## CoPdB [Ima2]
DFT-PBE results
electronic density of states near the Fermi level (within about 0.2 eV): 0.945 states/eV per atom
spin polarization near the Fermi level: -44.75 %
largest atomic spin magnetic moment: 0.775 Bohr magnetons